Within DFT-HSE06, monoclinic K3Sb2 (C2/c) (remark: doubtful: it includes the strain energy of another functional's geometry) is found to have a formation energy of -0.43 eV per atom.

hexagonal Ta3NbCr3 (P-6m2) was studied in MS-B86bl, where its density of states within about 0.4 eV of the Fermi level equals 0.858 states/eV per atom.

Substitutional Ag on the Ni site (AgNi) (site 2 of 2) in rhombohedral MgNi2AsO6 (R3) (1 in 8) was studied in DFT-HSE06, where its net spin moment of the cell equals 9 μB and its largest spin moment on one atom equals 1.690 μB.

Within DFT-r2SCAN, rhombohedral MgNi2In4 (R-3m) is found to have a volume of 20.7 Å³ per atom.

The (110) surface of α-PbO2-type SnO2 (Pbcn) (11.0 Å film) was studied in vdW-DF-cx (remark: doubtful: it includes the strain energy of another functional's geometry), where its surface energy equals 1.60 J/m².

The (111) surface of cubic Fr2TaCl6 (Fm-3m) (18.0 Å film) was studied in PET-MAD-S 1.6 (machine-learned potential), where its surface energy equals 0.12 J/m².

Within SG4, the (100) surface of YCoGe2 (Cmcm) (4.1 Å film) (remark: doubtful: it includes the strain energy of another functional's geometry) is found to have a surface energy of 1.40 J/m².

tetragonal Sc2NbSi2 (P4/mbm) was studied in DFT-PBEsol, where its density of states within about 0.2 eV of the Fermi level equals 0.760 states/eV per atom, its shear modulus (Hill average) equals 88.32 GPa, its Young's modulus (Hill average) equals 214.0 GPa, its elastic constant C11 equals 275.3 GPa, its elastic constant C12 equals 64.21 GPa and its elastic constant C13 equals 76.86 GPa.